formula; space group; case; functional; E_surf [J/m²]
(11-20) Ca2AuO2Br surface; R-3m, No. 166; 5.7 Å thin film; r²SCAN+D4; 0.85